{"compound": "SnMoS4", "space_group": "P-6m2", "method": "PET-OMAD-S (machine-learned potential)", "remark": "doubtful: it includes the strain energy of another functional's geometry", "ΔHf [eV atom⁻¹]": -0.5}
{"compound": "Ta4Ni4Si7", "space_group": "I4/mmm", "method": "PBE", "ΔHf [eV atom⁻¹]": -0.6}
{"compound": "MgZn4O5", "space_group": "R3m", "method": "PBEsol", "remark": "doubtful: it includes the strain energy of another functional's geometry", "ΔHf [eV atom⁻¹]": -1.7}
{"compound": "Pb4Bi2PN", "space_group": "Amm2", "method": "PBE", "ΔHf [eV atom⁻¹]": 0.3}
{"compound": "Co2NiSi6", "space_group": "C2/m", "system": "C2/m order", "method": "vdW-DF-cx", "remark": "doubtful: it includes the strain energy of another functional's geometry", "ΔHf [eV atom⁻¹]": -0.5}
{"compound": "Sn5Cd3O8", "space_group": "Cm", "method": "SevenNet-0 (machine-learned potential)", "remark": "doubtful: it includes the strain energy of another functional's geometry", "ΔHf [eV atom⁻¹]": -1.1}
{"compound": "GaB3N2As2", "space_group": "P3m1", "method": "SevenNet-0 (machine-learned potential)", "remark": "doubtful: it includes the strain energy of another functional's geometry", "ΔHf [eV atom⁻¹]": 0.4}
{"compound": "Ca3Ru2O7", "space_group": "I4/mmm", "method": "SevenNet-0 (machine-learned potential)", "ΔHf [eV atom⁻¹]": -1.9}
{"compound": "WGeO4", "space_group": "P2/c", "method": "r2SCAN+rVV10", "ΔHf [eV atom⁻¹]": -1.9}
{"compound": "AgSn", "space_group": "P63/mmc", "method": "PBEsol", "ΔHf [eV atom⁻¹]": 0.0}
{"compound": "ZnSn3Te4", "space_group": "Pm-3m", "method": "PBE", "ΔHf [eV atom⁻¹]": -0.2}
{"compound": "ScIn2YN4", "space_group": "P3m1", "method": "PET-MAD-S 1.6 (machine-learned potential)", "ΔHf [eV atom⁻¹]": -1.0}
{"compound": "BaCoO2", "space_group": "P3121", "method": "PBE+U", "ΔHf [eV atom⁻¹]": -2.2}
{"compound": "HfSnS4", "space_group": "C2/m", "method": "r2SCAN", "remark": "doubtful: it includes the strain energy of another functional's geometry", "ΔHf [eV atom⁻¹]": -1.1}
{"compound": "CuCd3Zn2O6", "space_group": "P3m1", "method": "PBE", "ΔHf [eV atom⁻¹]": -1.0}
{"compound": "HFeS2", "space_group": "Cmcm", "method": "PBE", "remark": "doubtful: it includes the strain energy of another functional's geometry", "ΔHf [eV atom⁻¹]": -0.2}
{"compound": "HfW2Si6", "space_group": "C2/m", "method": "TPSS", "remark": "doubtful: it includes the strain energy of another functional's geometry", "ΔHf [eV atom⁻¹]": -0.4}
{"compound": "TiN", "method": "PW91", "ΔHf [eV atom⁻¹]": -1.8, "expt.": "formation enthalpy = -336 kJ/mol (NaCl type, 298 K)"}
{"compound": "Li2Y", "space_group": "Fd-3m", "method": "MACE-MPA-0 (machine-learned potential)", "ΔHf [eV atom⁻¹]": 0.1}
{"compound": "Ge2Sc2STe4", "space_group": "Cm", "method": "PBE", "ΔHf [eV atom⁻¹]": -0.7}
{"compound": "TiSiO4", "space_group": "P21", "method": "PBEsol", "ΔHf [eV atom⁻¹]": -2.9}
{"compound": "TbMn4Al8", "space_group": "I4/mmm", "method": "PBE", "ΔHf [eV atom⁻¹]": -0.3}
{"compound": "LaLuZr2O7", "space_group": "Imma", "method": "r2SCAN", "ΔHf [eV atom⁻¹]": -3.8}
{"compound": "NiTi2O5", "space_group": "Cmcm", "method": "PBE+U", "ΔHf [eV atom⁻¹]": -2.9}